DFT results

| Compound | Symmetry | Case | Method | Result |
|---|---|---|---|---|
| (NO2)Cu2F5 | C2/c, no. 15 | - | r2SCAN+rVV10 | D_calc 3.92 g/cc; energy above the convex hull of competing phases 44 meV/atom; cohesive energy 3.58 eV atom⁻¹ |
| Sr2RhSe3F | Pc, no. 7 | - | r2SCAN meta-GGA | volume 23.6 Å³/atom |
| ZrRu2O7 | C2/c | - | r2SCAN+rVV10 | formation energy -1.83 eV atom⁻¹ |
| Mg2V3S5 | C2/m, no. 12 | double counting: following, bands: pbesol, kelvin: 600 | PBEsol+DMFT at 600 K | minimum of the magnetic-ion character at the VBM and at the CBM (DMFT, 0 if gapless or if the gap is set by a wide band) 82 % |